layered hexagonal (held flat) GaN with Nd on 33.3% of the cation sites, stress-free, one quasi-random Ga32Nd16N48 cell by PBEsol (remark: not checked against measurements) -> E − E_wz 274.1 meV per formula unit
layered hexagonal (held flat) Zn0.67Mg0.33O with uncompensated vacancies on 6.25% of the O sites, stress-free, one quasi-random Zn32Mg16O45 cell by r2SCAN (remark: not checked against measurements) -> E − E_wz 69.1 meV per formula unit
rock-salt AlN co-doped with 4.17 at.% Ca and 2.08 at.% Ta (cation basis), zero stress, one Al45Ca2TaN48 special quasirandom structure (SQS) by LDA (remark: the same calculation in r2SCAN+rVV10 missed its lab check) -> E − E_wz 186.9 meV per formula unit
layered hexagonal AlN alloyed with In (16.7% of the cation sublattice), flat layers imposed, zero stress, one Al40In8N48 special quasirandom structure (SQS) by r2SCAN (remark: not checked against measurements) -> E − E_wz 321.8 meV per formula unit